[HSE06 on r²SCAN geometries] amorphous In-Ga-Zn oxide (In:Ga:Zn = 3:1:1), In atom (bonded to 5 O; to 6 O without the defect; 2.64 Å from the defect) at an O vacancy (charge 0; the missing O was bonded to 3 In and 1 Ga; nearest metals In at 2.1 Å, In at 2.1 Å, Ga at 2.2 Å, In at 2.4 Å and In at 2.6 Å) (remark: such values missed their lab check, which had only other elements; a learned potential made the glass; it may ionize in a larger cell): ¹¹⁵In NQCC (C_Q) = -150 MHz